compound & symmetry & system & theory & result \\
\hline
intermetallic TaNbWRu & P4mm, #99 & - & DFT (r2SCAN) & a-axis length 3.192 Å; unit cell dimension c 6.397 Å; ρ 14.23 g cm⁻³; ⟨d$_{NN}$⟩ 2.758 Å \\
calcium iron oxide (CaFe$_2$O$_3$) & Immm, #71 & - & DFT (PBEsol) & a-axis length 3.099 Å; cell parameter along the b axis 4.500 Å; unit cell dimension c 9.216 Å; ρ 5.162 g cm⁻³; ⟨d$_{NN}$⟩ 2.127 Å; average distance from Ca to its 6 nearest neighbors 2.271 Å \\
Sn2SeS3 & R-3m & -1.2% biaxial strain in the (0001) plane & DFT (r2SCAN) & a-axis length 7.434 Å; unit cell dimension c 18.12 Å; ρ 4.739 g cm⁻³; ⟨d$_{NN}$⟩ 2.597 Å; shortest Sn–neighbor distance in the first coordination shell 2.579 Å; longest Sn bond length in the first coordination shell 2.684 Å \\
scandium gallium aluminum nitride (Sc$_2$GaAlN$_4$) & P2/m, #10 & - & DFT (r2SCAN) & a-axis length 5.253 Å; cell parameter along the b axis 3.079 Å; unit cell dimension c 5.338 Å; ρ 4.962 g cm⁻³; ⟨d$_{NN}$⟩ 2.131 Å; lattice parameter β (conventional cell) 109.8 deg \\